Q: What does r2SCAN+rVV10 give for tetragonal (P42/nmc) Hf0.25Zr0.75O2:Sr with Sr at a cation-site fraction of 6.25% and compensating V_O at an O-site fraction of 3.12% (stress-free, one quasi-random Zr23Hf7Sr2O62 cell) (remark: the tetragonal cell is distorted, and is tetragonal only on average; nearer to cubic than to tetragonal)?
A: The mean Born effective charge of Sr is 2.56 e, the mean Born effective charge of Zr is 5.40 e, the mean Born effective charge of Hf is 5.27 e and the mean Born effective charge of O is -2.68 e.